Calculated properties

HfO2-on-SiO2 dielectric stack on the (001) surface of silicon, O atom (bonded to 1 Si at 1.61 Å and 2 Hf at 2.11 to 2.26 Å; 0.4 Å into the amorphous SiO2 from the SiO2/HfO2 interface nearest the channel's lower face) in a stack / DFT-HSE06 (remark: one small model of the interface) / q_O (IAO, ground state): -0.85 e
SiO2 on Si(111), O atom (bonded to 2 Si at 1.63 to 1.66 Å with an angle of 140°; 3.9 Å from the defect's centre; 0.8 Å into the amorphous SiO2 from the interface) at a Si dangling bond (backed by three Si, a centre of the Pb family) (charge 0; spin moment 1 μB; 0.9 Å into the Si from the interface) in a stack / DFT-HSE06 (remark: one small model of the interface) / q_O (IAO, ground state): -0.90 e